At the PBEsol on HSE06 geometries level, a N-on-O substitution neighboring a F-on-O substitution (N_O–F_O) in C-type yttrium oxide (charge -1, spin 1/2, about C1 symmetry, nucleus: Y with 6 O at 2.24 to 2.38 Å, 3.82 Å from the atom with the most spin) (remark: hardly checked against measurements for such a metal; this charge is never the stable one; the orbital term is left out, and may be large; the isotropic part lacks core polarization) shows an A_iso(⁸⁹Y) of -26.4 MHz and an axial component b of the ⁸⁹Y hyperfine tensor (where A∥ = a + 2b) of -2.53 MHz.